When the reaction CH2CH(C)O* → CH2CHO* + C* on Mo(321) is calculated with r²SCAN+rVV10//rev-vdW-DF2 (remark: not checked against measurements), the reaction energy for separately adsorbed reactants and products is -0.13 eV.
We ran RPBE on rescaled r²SCAN geometries on a freestanding 0.7 nm thick membrane with (10-10) surface orientation, made of hexagonal ruthenium (P6_3/mmc) (6 atomic layers, both faces Ru-terminated and cut 0.78 Å above the next layer, with 8.7 N atoms/nm² adsorbed in an ordered layer on the top face, 300 K, current along [1-210]) (remark: not checked against measurements; functionals differ widely on its moments) and found that its ballistic conductance per unit width is 11.1 G₀/nm, its ballistic conductance normalised to cross-sectional area is 1.21 ×10¹⁵ S/m², its ballistic conductance per unit area normalised by its bulk value is 0.840, its σ/σ_bulk in the constant relaxation time approximation with τ = τ_bulk is 0.578, its percentage of ballistic conductance carried by majority-spin electrons is 51 % and its ballistic conductance ratio G/G_clean (same crystallographic direction) is 0.692.
We ran dielectric-dependent range-separated hybrid r²SCAN on aluminum adatom on a single layer of GaS in vacuum, with no substrate (remark: the defect holds the carrier little better than the perfect sheet does; such values missed their lab check) and found that its transition level ε(+2/+1) measured from the VBM is 0.16 eV, its transition level ε(+2/+1) measured down from the CBM is 4.13 eV and its charge-state transition energy E(+2/+1) on the absolute vacuum scale is -7.18 eV.
We ran r²SCAN on an O atom (neighbours Zn at 1.90 Å (which has 4 O), In at 2.07 Å (4 O), In at 2.08 Å (5 O); 2.93 Å from the defect) at interstitial H (charge -1; as H on metal; nearest metals In at 1.8 Å, Ga at 3.0 Å, Ga at 3.0 Å, In at 3.0 Å and Zn at 3.1 Å) in low-density a-InGaZnO4 (ρ = 4.75 g/cm³) (remark: such values missed their lab check; a learned potential made the glass; usually not the lowest form at this charge) and found that its C_Q(¹⁷O) is 3.81 MHz and its quadrupolar asymmetry parameter ηQ is 0.56.
When an As dangling bond (backed by two Ga) near the interface of Al2O3 on As-terminated GaAs(001) (0.7 Å into the GaAs from interface 1, the upper As-terminated (001) face of GaAs against Al2O3, total charge +1, reaction: As-H + H in a bond of the channel → bare As + H2) is calculated with HSE (remark: one path at one site in one model; the bonds that change differ from those named; an end point may not be fully relaxed; more than one step, with one saddle converged; not checked against measurements), the relative TS energy (reference: neutral dangling bond alone + H2 gas + hole at Ev of GaAs) is 0.58 eV.
We ran HSE06 (partly with r²SCAN force constants) + T-matrix and Boltzmann transport on interstitial H in zinc-blende GaAs (F-43m) (charge -1, no free-carrier scattering, 1e20 defects/cm³) (remark: the same calculation in r2SCAN missed its lab check on dopants that give free carriers; the defect's scattering is probably a little low; from a small supercell, whose images affect the defect strongly) and found that its phonon thermal conductivity kph at 300 K for a Casimir length of 20 nm is 5.74 W m⁻¹ K⁻¹, its phonon thermal conductivity kph at 300 K for a Casimir length of 100 nm is 10.6 W m⁻¹ K⁻¹ and its phonon thermal conductivity kph at 300 K for a Casimir length of 1000 nm is 17.5 W m⁻¹ K⁻¹.
When interstitial H near the interface of amorphous Al2O3 on amorphous InGa3Zn2O8 (0.6 Å into the amorphous InGa3Zn2O8 from interface 1, bonded to 1 O at charge +1, bonded to 1 Zn at charge -1) is calculated with HSE (remark: one site in one model; one charge is only metastable; the glass itself may hold the carrier; its depth differs with its charge; this method missed its lab check; includes rebonding), the configuration coordinate displacement ΔQ for the +1/-1 transition is 8.1 amu^½ Å.
We ran LAK + Landauer transport on interstitial B at the Σ5 (210)[001] symmetric tilt grain boundary in CsCl-type NiAl (2.73 solute atoms per nm²) (remark: the same calculation in r2SCAN missed its lab check on pure metals' clean boundaries; may not be converged) and found that its ΔRA relative to the clean boundary is 0.082 fΩ m², its RA is 0.933 fΩ m², its mean electron reflectivity is 48.6 % and its conductance per area from the Landauer formula is 0.5212 ×10¹⁵ S/m².
When a substitutional Zn impurity at the Al site (Zn_Al) in α-aluminum oxide (R-3c) (charge 0, spin 1/2, about C1 symmetry, nucleus: Al with 6 O at 1.85 to 1.96 Å, 1.89 Å from the atom with the most spin) is calculated with PBEsol on HSE06 geometries (remark: not a gapped ground state in this method; the sign means little, as η is near 1), the ²⁷Al quadrupolar coupling constant is -1.72 MHz.
We ran PBE0-D3(BJ)//ωB97X-D3(BJ) on the bimolecular gas-phase abstraction step H + SiH3N(CH3)2 → SiH2N(CH3)2 + H2 (remark: the same calculation in ωB97M-V missed its lab check on activation energies) and found that its enthalpy of activation at 298 K (doublet pathway, from separated reactants) is -4.7 kJ mol⁻¹.
When the gas-phase reaction e + RuF2(OH) → RuF(OH) + F⁺ + 2e is calculated with PBE0-D3(BJ)//ωB97X-D3(BJ) (remark: not checked against measurements), the thermochemical onset at 0 K is 20.93 eV.
When substitutional Hf at the Mo site 2.4 Å below the Si-terminated Mo3Si(110) surface is calculated with rev-vdW-DF2 (remark: this method missed its lab check on pure metals), the E_f(Hf_Mo) with respect to solid Hf and Mo is 0.05 eV and the energy of the impurity at this site relative to the same kind of site 4.1 Å deep (negative means more stable here) is 0.21 eV.
When butyl(dimethylamino)dimethylsilane adsorbed on clean (100)-oriented TiN surface (1.16 nm² cell) is calculated with optB88-vdW//r²SCAN+rVV10 (remark: not checked against measurements; crowded by its periodic images), the molecular adsorption energy, E(surface + molecule) − E(surface) − E(molecule) is -1.51 eV.
We ran r²SCAN ΔSCF on r²SCAN+rVV10 geometries on a surface Si atom (bonded to 3 Si, and to C of the adsorbate; 0.2 Å below the adsorbate-free surface's top heavy atom; one of 2 alike) beside reacted InMe3 (split into CH3In (on Si) and 2 × CH3 (on Si)) on Si(100)-p(2×2) (clean, buckled dimers) (coverage 0.85 per nm²) (remark: its lab check passed, but had no case like this; other products may be lower) and found that its Si 2p3/2 core ionization energy (relative to the vacuum level of the surface with no adsorbate, calibrated using one experimental peak) is 104.41 eV, its Si 2p3/2 relative binding energy (substrate line set to zero) is 0.16 eV, its initial-state contribution to the substrate-referenced silicon 2p3/2 binding-energy shift is -0.04 eV and its core-hole screening contribution to the Si 2p3/2 BE shift relative to the substrate signal is 0.20 eV.
We ran PBEsol (partly with r²SCAN force constants) + T-matrix and Boltzmann transport on Ge on Si's site in β-Si3N4 (P63/m) (charge -2, Ge relaxed off the site, like an interstitial beside a vacancy, no free-carrier scattering, 1e20 defects/cm³, averaged over directions) (remark: the same calculation in r2SCAN missed its lab check on dopants that give free carriers; the defect's scattering is probably a little low; may not be converged in the phonon mesh; this method makes the pure crystal's conductivity far too high) and found that its κph at T = 200 K is 90.8 W m⁻¹ K⁻¹, its κph at T = 400 K is 52.3 W m⁻¹ K⁻¹ and its κph at T = 600 K is 38.2 W m⁻¹ K⁻¹.
When a substitutional Sn impurity at the Hf site (Sn_Hf) in ferroelectric orthorhombic hafnia (with the pure elements as reservoirs) is calculated with r²SCAN with HSE06 band edges (remark: not checked against measurements), the defect formation energy at mid-gap is 6.26 eV and the stable charge state q at midgap EF is 0.00 e.
When an O atom (bonded to 4 Zn at 1.93 to 2.02 Å) (the higher in coupling of 2 such) in amorphous Ga-Zn oxide (Ga:Zn = 1:5) (defect-free, quenched sample 2) is calculated with r²SCAN with semicore states (remark: such values missed their lab check; a learned potential made the glass), the C_Q(¹⁷O) is 1.78 MHz.
We ran GGA-PBEsol on Ti-site co-substituted CaTiO3 perovskite (1 Y + 1 Ta, 8-f.u. cell) (lowest arrangement found, stress-free, space group P1, pseudocubic axes a ≤ b ≤ c, single domain at 0 K and fixed strain) (remark: the same calculation in r2SCAN+rVV10 missed its lab check; the cell is polar, so this may be a frozen ferroelectric's response; r2SCAN+rVV10 overestimates undoped CaTiO3's permittivity) and found that its ΔD/(ε0 ΔE) along a between E = ±1 MV/cm is 145, its P_ind at 1 MV/cm along the less polarizable of +a and −a is 12.25 μC/cm2, its stored energy density at 1 MV/cm along a (stiffer field polarity) is 5.86 J/cm³, its field-induced polarization along a at 1 MV/cm (softer sense) is 13.25 μC/cm2 and its ESD at 1 MV/cm along a (softer bias polarity) is 4.44 J/cm³.
We ran RPBE//r²SCAN+rVV10 on the reaction CH3* + H* → CH4(g) (recombinative desorption) at the two atoms of one dimer (Si-CH3 and Ge-H) on silicon (001)-2x1 passivated with chlorine except at the sites involved (2.36 nm² cell) (remark: not checked against measurements; other bonds change too; the surface rearranged as it relaxed) and found that its ΔE_rxn (to separated products) is 0.97 eV, its reaction energy (to the adsorbed products, before desorption) is 1.11 eV and its E_des of the gas-phase product is -0.15 eV.
We ran LDA on vacancy-compensated Y-doped HfO2 in the antipolar Pbca structure, 6.25% Y on cation sites, 1.56% V_O on O sites (stress-free, one quasi-random Hf30Y2O63 cell) (remark: not checked against measurements) and found that its theoretical bandgap energy (counting any defect levels) is 3.85 eV.
We ran HSE06 + transition-state theory with a kT/h prefactor on a Si dangling bond (backed by three Si, a centre of the Pb family) near the interface of SiO2 on Si(110) (0.9 Å into the Si from interface 1, total charge 0, reaction: Si• + H2 → Si-H + H) (remark: one path at one site in one model; the released atom ends up bonded, not free; this method missed its lab check) and found that its log10(k_forward [s⁻¹]), ZPE included, at 125 °C is 2.2, its log10(k_forward [s⁻¹]), ZPE included, at 400 °C is 6.8, its base-10 logarithm of the reverse rate constant (s⁻¹) including zero-point energy at 125 °C is 3.8 and its base-10 logarithm of the reverse rate constant (s⁻¹) including zero-point energy at 400 °C is 7.8.
When Ir_Au at the unstable stacking fault along the 1/6[11-2] slip path on (111) in cubic gold (Fm-3m) is calculated with PBEsol on r²SCAN geometries (remark: not checked against measurements), the segregation energy at the site closest to the fault plane (negative = bound) is 0.126 eV and the E_seg at the most stable site near the fault, negative for binding is 0.010 eV.
We ran rev-vdW-DF2 on CH3N(CH)CH2CH2N(CH3)CH3* → CH3N(CH)CH2CH2N(CH2)CH3* + H* on Al/Co-terminated CoAl(110) (remark: not checked against measurements) and found that its reaction energy for separately adsorbed reactants and products is -0.24 eV.
We ran HSE06 + Boltzmann transport with a constant mean free path on cubic La4Pb3 (I-43d) (r2SCAN structure) (remark: the same calculation in r2SCAN missed its lab check; its Fermi surface is small, so slight doping could change this greatly; it has a gap, or nearly one, in some functional, so may be no metal; the mean Hall coefficient's sign depends on the scattering that is assumed) and found that its normal Hall coefficient at 295 K (low field, negative for n-type conduction) is -300 ×10⁻¹⁰ m³/C.
We ran r²SCAN on an O atom (bonded to 3 Hf at 2.00 to 2.18 Å; 4.3 Å into the monoclinic HfO2(010) from the electrode's outer plane) in a stack of m-phase HfO2(010) film between TiN(001) contacts with 3.7 added oxygen atoms per square nanometer (remark: one small model of the interface) and found that its Bader atomic charge QB(O) in the electronic ground state is -1.32 e and its electron accumulation on the atom upon its core ionization, counted over bands within approx. 1 eV of the Fermi level is 0.00.
When Br_Pt in Pt(111) (site depth 4.6 Å) is calculated with BEEF-vdW on rescaled rev-vdW-DF2 geometries (remark: the same calculation in rev-vdW-DF2 missed its lab check on pure metals), the Br_Pt defect formation energy with chemical potentials fixed by gas-phase HBr minus ½ H2 for Br and the elemental solid for Pt is 3.00 eV.
When an In atom (bonded to 5 O; 3.62 Å from the defect) at an O vacancy holding two H (charge 0; as two H on metals; the missing O was bonded to 3 In and 1 Zn; nearest metals In at 2.1 Å, In at 2.1 Å, In at 2.1 Å, In at 3.3 Å and In at 3.8 Å) in amorphous In-Ga-Zn oxide (In:Ga:Zn = 4:1:1) is calculated with r²SCAN (remark: such values missed their lab check, which had only other elements; a learned potential made the glass; includes a lasting rearrangement of the glass), the ¹¹⁵In NQCC (C_Q) is 180 MHz and the quadrupolar asymmetry parameter ηQ is 0.71.
We ran DD-RSH-CAM on the Na interstitial (Na_i) in corundum-type gallium(III) oxide and found that its minimum Na–O interatomic distance in charge state +1 is 2.10 Å.
When Cu diffusion by exchange with a vacancy in orthorhombic nickel monosilicide (Pnma) (on Si's site, paired with a vacancy of Si, axes b < a < c) is calculated with RPBE on r²SCAN geometries (remark: the same calculation in r2SCAN missed its lab check), the activation energy of diffusion at a fixed vacancy concentration is 1.23 eV.
When the reaction NH2NH* → NH2* + NH* on Rh(111) is calculated with RPBE//rev-vdW-DF2, the Ea from the adsorbed reactant is 0.70 eV.
We ran r²SCAN+rVV10 on the reaction P-O + H2O → P-OH + H-O of one molecule with one P-O bond in Si32P4O74 model of phosphosilicate glass with one phosphorus atom per eight silicon atoms (at one 1.54 Å bond picked as typical, with the attacked P bonded to 4 O, and the leaving O to 1 P and 1 Si at an angle of 157° to the bond, in the product) (remark: the glass is a bond-switching model) and found that its P–O distance (attacked atom to leaving atom) is 2.77 Å, its distance of the molecule's oxygen atom from the attacked phosphorus atom is 1.56 Å, its O(molecule)–H(transferred) distance is 2.95 Å and its leaving O–transferred H separation is 0.99 Å.
We ran r²SCAN on the F interstitial adjacent to a substitutional F impurity at the N site (F_i–F_N) in wurtzite gallium nitride (P6_3mc) (charge +1, atom: F with 2 Ga at 1.92 to 1.93 Å and 1 F at 2.13 Å, part of the defect) and found that its ground-state partial charge on fluorine from Bader analysis is -0.80 e.